Task: estimate the r²SCAN result for a Ga atom (bonded to 5 O; 3.81 Å from the defect) at interstitial H (charge -1; as H on metal; nearest metals Ga at 1.5 Å, Ga at 2.7 Å, Ga at 2.8 Å, Ga at 2.9 Å and Ga at 3.1 Å) in a-InGaO (In:Ga = 1:5) (remark: not checked against measurements; a learned potential made the glass; usually not the lowest form at this charge; without the cell's charged background, about 0.2 eV higher per unit of positive charge; with the core hole its sign may differ).
Answer: initial-state Ga 1s core-level binding energy shift relative to the Ga average in the defect-free film 0.00 eV and initial-state chemical shift of the Ga 1s XPS binding energy from the same atom's defect-free value -0.05 eV

Task: estimate the HSE06 on r2SCAN geometries result for an In atom (bonded to 5 O; to 6 O without the defect; 3.31 Å from the defect) at interstitial H (charge -1; as a hydroxyl; nearest metals Ga at 2.3 Å, Ga at 2.4 Å, Ga at 2.6 Å, Ga at 3.0 Å and In at 3.3 Å) in a-InGaO (In:Ga = 1:2) (remark: such values missed their lab check, which had only other elements; a learned potential made the glass; metals trap two of the electrons, and in HSE06 such forms are almost never as stable as charge +1).
Answer: ¹¹⁵In quadrupole coupling C_Q (eQV_zz/h) 349 MHz

Q: What does GGA-PBEsol give for antipolar orthorhombic (Pbca) HfO2 with N on 3.12% of the anion sites and H on 3.12% of the anion sites (unstrained Hf₃₂O₆₀N₂H₂ supercell) (remark: not checked against measurements)?
A: The pseudocubic lattice parameter, shortest axis is 4.993 angstrom, the pseudocubic lattice parameter b_pc, with a_pc ≤ b_pc ≤ c_pc is 5.061 angstrom and the length of the longest pseudocubic cell edge is 5.213 angstrom.

Task: estimate the RPBE + defect scattering theory result for the rearranged defect that started as O on the Li site in cubic Al1 Li1 (space group Fd3̄m, no. 227) (remark: not checked against measurements; a host atom left its site as it relaxed).
Answer: Δρ_0/c in the dilute limit 75.4 μΩ cm per at.%